DFT results

a-In-Ga-O (cation ratio In:Ga = 2:1), In atom (bonded to 6 O at 2.07 to 2.25 Å), non-defective cell, melt-quench realization 2
functional: LAK on r²SCAN geometries
remark: such values missed their lab check, which had only other elements; a learned potential made the glass
C_Q (e²qQ/h) of ¹¹⁵In: -244 MHz

La3RuI3 (P21/m), r2SCAN structure, axes b < a < c
functional: PBEsol
remark: without dispersion, so weakly bound layers or chains may lie too far apart; its Fermi surface is small, so slight doping could change this greatly; it has a gap, or nearly one, in some functional, so may be no metal
Fermi velocity averaged over the Fermi surface: 2.98 ×10⁵ m/s